Simulation summary

| Formula | Space group | System | Functional | Remark | Result |
|---|---|---|---|---|---|
| 4H-SiC | - | substitutional As impurity at the Si site next to a substitutional F impurity at the C site, 4H stacking, q = +2, on lattice sites C (4 × Si, d = 1.89 Å) and Si (4 × C, d = 1.89–1.90 Å) | r²SCAN | - | mean Bader charge on 2 Si atoms at 2.3 Å from the defect centre 2.77 e; net Bader charge of one carbon atom located 2.6 Å from the centre of the defect -2.28 e; net Bader charge of one silicon atom located 2.7 Å from the centre of the defect 2.63 e; net Bader charge of one carbon atom located 2.7 Å from the centre of the defect -2.29 e; net Bader charge of one carbon atom located 2.8 Å from the centre of the defect -2.29 e; mean Bader charge on 2 C atoms at 3.0 Å from the defect centre -2.73 e |
| Si<sub>0.5</sub>Ge<sub>0.5</sub>(100) with Si–OH and Ge–H on every dimer, alternating sides along the dimer row | - | surface Si atom (bonded to O, Si and Ge, and to O of the adsorbate; 1.4 Å below the adsorbate-free surface's top heavy atom) beside reacted RuO4 (split into O2Ru (on Ge and Si), O (on Si) and O (on Ge and Si)), surface coverage 0.82 nm⁻² | r2SCAN on r2SCAN+rVV10 geometries | one random arrangement of the alloy; other products may be lower | initial-state Bader charge of Si (no core hole) 1.89 e; net Bader charge of the core-ionized silicon atom, core-hole charge included 1.21 e |
| bare Cu(111) slab | - | Si atom (bonded to 3 O and C) of intact adsorbed (3-aminopropyl)triethoxysilane, surface coverage 0.67 nm⁻² | r2SCAN on r2SCAN+rVV10 geometries | - | initial-state Bader charge of Si (no core hole) 3.10 e |
| bare Si(100) p(2×2) surface with tilted dimers | - | surface Si atom (bonded to 3 Si, and to Cl of the adsorbate; 0.3 Å below the adsorbate-free surface's top heavy atom) beside the adsorbed product of the step SiCl3* → SiCl2* + Cl* (earlier: Si2Cl6 dissociates at its bond to SiCl3; SiCl3 = trichlorosilyl), surface coverage 0.85 nm⁻² | r2SCAN on r2SCAN+rVV10 geometries | the product may have lower forms | initial-state Bader charge of Si (no core hole) 0.59 e; net Bader charge of the core-ionized silicon atom, core-hole charge included -0.54 e |
| bare β-Si3N4(0001) | - | surface Si atom (bonded to 3 N, and to Mo of the adsorbate; 0.1 Å below the adsorbate-free surface's top heavy atom) beside intact adsorbed Mo(CO)6, coverage 0.67 per nm² | r2SCAN on r2SCAN+rVV10 geometries | the surface is metastable, as it has a lower form; at best metastable, as a reacted form is lower | initial-state Bader charge of Si (no core hole) 2.31 e; net Bader charge of the core-ionized silicon atom, core-hole charge included 2.03 e |
| OsAl | Pm-3m | Si migration by the vacancy mechanism, starting from Si on Os's site and a vacancy of Os, whose lowest pair has Si moved to Al's site | r²SCAN | - | Bader charge of Si in the lowest-energy configuration 0.91 e; local magnetic moment on Si in the most stable configuration 0 μB; relaxation volume Ω<sub>rel</sub> of the lowest-energy state 0.9 Å^3; d<sub>min</sub>(Si-Os) in the lowest-energy configuration 2.41 Å; d<sub>min</sub>(Si-Al) in the lowest-energy configuration 2.86 Å |
| bixbyite Y<sub>2</sub>O<sub>3</sub> | - | substitutional Si impurity at the Y site next to an O monovacancy, charge +3, on the Y site with 6 O at 2.25 to 2.33 Å, atom: Si with 4 O at 1.67 to 1.69 Å, part of the defect | r²SCAN | - | ground-state partial charge on silicon from Bader analysis 3.16 e |
| bare C54-phase TiSi<sub>2</sub>(001) | - | surface Si atom (bonded to 4 Ti and Si, and to Ru of the adsorbate; level with the adsorbate-free surface's top heavy atom) beside intact adsorbed RuCp2, surface coverage 0.64 nm⁻² | r2SCAN on r2SCAN+rVV10 geometries | the thin slab distorts; the surface is metastable, as it has a lower form; partly dissociated, with a bond stretched by over 18%; a bond of the surface opens | initial-state Bader charge of Si (no core hole) -0.03 e; net Bader charge of the core-ionized silicon atom, core-hole charge included -0.81 e |
| ZrHfO<sub>4</sub> | Pc | substitutional N impurity at the O site next to a substitutional Si impurity at the Hf site, polar orthorhombic phase, Hf and Zr in alternate (001) planes, charge +3, on the O site with 2 Hf at 2.04 to 2.13 Å and 1 Zr at 2.17 Å, atom: Si with 4 O at 1.69 to 1.80 Å and 1 N at 1.81 Å, part of the defect | r²SCAN | - | ground-state partial charge on silicon from Bader analysis 3.16 e |
| alpha-Al<sub>2</sub>O<sub>3</sub> | - | substitutional Si impurity at the Al site next to an O self-interstitial, charge -3, atom: Si with 4 O at 1.72 to 1.89 Å, part of the defect | r²SCAN | - | ground-state partial charge on silicon from Bader analysis 1.78 e |
| bare NiSi (010) substrate (Pnma axes, b < a, c) | - | surface Si atom (bonded to 4 Ni and Si, and to N of the adsorbate; level with the adsorbate-free surface's top heavy atom) beside intact adsorbed MeNH2, surface coverage 0.89 nm⁻² | r2SCAN on r2SCAN+rVV10 geometries | the thin slab distorts; the surface is metastable, as it has a lower form | initial-state Bader charge of Si (no core hole) 0.75 e; net Bader charge of the core-ionized silicon atom, core-hole charge included 0.00 e |
| hafnon (HfSiO<sub>4</sub>) | - | substitutional F impurity at the O site next to a Si antisite on the Hf site, charge -1, atom: Si with 3 O at 1.83 to 1.96 Å, part of the defect | r²SCAN | - | ground-state partial charge on silicon from Bader analysis 1.77 e; Δq<sub>Bader</sub>(Si) relative to the pristine bulk -1.42 e |